Simulation summary

At the r²SCAN+U level, In2MnF6 in Imma, No. 74 shows a formation energy of -2.6 eV per atom.

According to r2SCAN, ordered In0.5Al0.5Se in I4/mcm, No. 140 has a calculated density of 4.77 g/cc, an E_hull (compound itself excluded from the hull) of 50 meV atom⁻¹, a crystal binding energy relative to isolated atoms of 3.56 eV per atom and a DOS at the Fermi level of 0.01 per eV per atom.

At the r2SCAN level, the (111) surface of Y3NiGa10 in Pmmm (no spin) shows a surface energy σ of 1.2 J/m2.

At the r2SCAN level, the (010) surface of PbRhTe in P21/c shows an E_vac − EF of 4.3 eV.

According to HSE06, ZnAg2SiO4 in Pc, No. 7 has a calculated Eg (direct) of 2.34 eV and a calculated Eg^SOC of 2.18 eV.

At the r²SCAN+DMFT at 600 K with a fixed double counting, paramagnetic, with an assumed rate for phonons level, Fe12Nd2P7 in P-6, No. 174 shows a DMFT-calculated specific electrical resistance at 600 K of 257 μΩ cm.

At the r²SCAN+rVV10 level, SnGa4Sb2Te in I-42m, No. 121 shows a formation energy of -0.2 eV per atom.

According to r2SCAN, SnZn2GeP4 (211) in I-4, No. 82 has a surface energy σ of 0.9 J/m2.

At the G₀W₀@r²SCAN, with spin-orbit coupling where it matters, at 300 K level, Mg3TeO6 in R-3, No. 148 shows a hole DOS effective mass (G0W0) of 13.03 m₀.

At the Boltzmann equation in r²SCAN+rVV10 level, TlSbO3 in R-3, No. 148 shows a ratio of coherence conductivity κc to total lattice thermal conductivity κL at 300 K (BTE with the r2SCAN functional) of 4.46 %, a max/min LTC anisotropy at 300 K (DFT-r2SCAN + BTE) of 6.21, a lowest principal lattice thermal conductivity at 300 K from the phonon Boltzmann equation with r2SCAN force constants of 0.76 W/(m·K), an average phonon broadening relative to mode frequency at 300 K from the BTE with the r2SCAN functional of 1.50 % and a mean phonon thermal conductivity κph at 300 K from r2SCAN (van der Waals interactions included for layered and chain compounds) of 3.41 W/(m·K).

At the the Boltzmann equation for a metal (r²SCAN, scaled by Ziman's formula, with PBEsol's spin-orbit correction) level, ScHf3 in P63/mmc shows a resistivity due to phonon scattering at 77 K, calculated with Ziman's formula of 8.65 μΩ cm.

According to r²SCAN+rVV10, Rh3CaGe7 (21-31) in R-3c, No. 167 has a surface energy σ of 1.4 J/m2.

According to r2SCAN, the (221) surface of MnFeGa2 in P4/mmm has an E_vac − EF of 4.3 eV.

According to HSE06, pyrite-type ZnSe2 has a calculated Eg (direct) of 2.01 eV, a calculated Eg^SOC of 1.65 eV, a calculated density of 5.89 g/cc and an E_hull (compound itself excluded from the hull) of 137 meV atom⁻¹.

According to r²SCAN+rVV10, Hg3Tl2Te4 in C2/c, No. 15 has a formation energy of -0.2 eV per atom.

At the r²SCAN+rVV10 level, ordered Mg0.75Cd0.25Te in P-43m, No. 215 shows a volume per atom of 34 A^3/atom.

At the r2SCAN level, Zn2SiO5 in Imm2, No. 44 shows a r2SCAN-BTE phonon thermal conductivity at 300 K, maximised over all directions of 7.49 W/(m·K).

At the r2SCAN level, Y4GaN3 in P63/mmc shows a shear modulus G of 84 GPa and an E-modulus of 205 GPa.

According to r2SCAN, inverse spinel In2MgO4 in Imma, No. 74 has a r2SCAN-calculated ε_inf of 3.97.

According to r2SCAN, Al2V3O in P4132, No. 213 (remark: the magnetic order is undecided) has a maximum local moment m_max of 1.03 μB, a volume magnetization μ0M of 0.00 T, an abs((N_↑ − N_↓)/(N_↑ + N_↓)) at EF of 0.00 % and an E(lowest non-FM order) − E(FM) of -38 meV per magnetic atom.

According to PBEsol, Pd9Mn2Sc in P4/mmm, No. 123 has a maximum spin polarization of the phonon-limited current over all directions of 0.00 %, an unsigned mean current spin polarisation with phonon scattering alone of 0.00 % and an intrinsic (phonon-limited) resistivity along the easy transport direction at 300 K of 14.37 μΩ cm.

At the Boltzmann equation in the hybrid HSE06, with S's mass set to 79 level, ordered BeSe0.5S0.5 in P-4m2, No. 115 (temperature: 300, mass of: S, mass: 79.0) shows a coherence fraction κC/κL at 300 K (HSE06 phonon BTE, one element's mass changed) of 0.05 %, a 4ph share of the total scattering rate of heat-carrying phonons at 300 K (HSE06 phonon BTE, mass substitution on one element) of 8.3 %, a phonon mean free path at 50% cumulative lattice thermal conductivity at 300 K (BTE, HSE06, one element's mass changed) of 134.9 nm, an a-axis phonon thermal conductivity κph at T = 300 K from HSE06 Boltzmann transport with one element's mass artificially changed of 119.68 W/(m·K), a BTE-calculated LTC along the b axis at 300 K using the HSE06 hybrid functional with one element assigned a different mass of 119.68 W/(m·K) and a κph parallel to c at 300 K from the Peierls–Boltzmann equation at the HSE06 level, with one element assigned a different mass of 113.25 W/(m·K).

At the the Boltzmann equation for a metal (r²SCAN, scaled by Ziman's formula, with PBEsol's spin-orbit correction) level, Al4Ru2Th3 in P-62m, No. 189 (spin-orbit: if heavy) shows a phonon-limited resistivity at 77 K from the Ziman formula (r2SCAN, including any spin-orbit correction) of 13.66 μΩ cm.

At the r2SCAN level, IrScGe in Pnma, No. 62 shows a volume per atom of 17 A^3/atom.

According to a calculation of effective masses (r²SCAN on HSE06's structure, without spin-orbit coupling), CdHg2MgTe4 in I-42m, No. 121 has an energy separation between the highest and second-highest valence bands at the VBM k-point of 0.00 eV.

At the r2SCAN level, MgCaF4 in C2/c, No. 15 shows a formation energy of -4.0 eV per atom.

According to r2SCAN, GaCa3As3 in Pnma, No. 62 has a calculated E_gap of 0.7 eV.

According to HSE06+D3, SnAs4S7 in P-3m1, No. 164 has a calculated E_gap of 0.7 eV.

At the isotropic Eliashberg theory in r²SCAN level, CdBa in Pm-3m, No. 221 shows a Tc obtained from the isotropic Eliashberg equations with the r²SCAN functional of 0.3 K.

According to PBEsol, defect chalcopyrite Al2CdSe4 in I-4, No. 82 (temperature: 300, grain: 20) has a largest eigenvalue of the κl tensor at 300 K (Peierls–Boltzmann equation, DFT-PBEsol) of 4.43 W/(m·K), an orientation-averaged κph at 300 K with all elements monoisotopic, from PBEsol Boltzmann transport of 4.41 W/(m·K), a PBEsol-BTE ratio of four-phonon to total scattering for heat-transporting modes at T = 300 K of 10.0 %, a phonon mean free path at 50% cumulative lattice thermal conductivity at 300 K (BTE, PBEsol) of 82.0 nm, a PBEsol lattice thermal conductivity κa at T = 300 K from the Peierls–Boltzmann equation of 4.28 W/(m·K) and a κph,b (300 K, PBEsol BTE) of 4.28 W/(m·K).

At the r2SCAN level, Ni3Sc2 in I4/mmm, No. 139 shows a signed spin polarisation of the current (majority +, minority −) of 0.00 %, a min. plasma freq. over all directions of 3.76 eV, a free-carrier plasma frequency along the direction where it is highest of 4.16 eV, a resistivity–MFP product of 13.1 10⁻¹⁶ Ω m², a best-axis ρλ product of 11.2 10⁻¹⁶ Ω m² and a worst-axis ρλ product of 14.3 10⁻¹⁶ Ω m².

According to r²SCAN+U, IrVO5 in Pnma (remark: the magnetic order is undecided) has a magnetic moment of 0.0 Bohr magnetons per atom.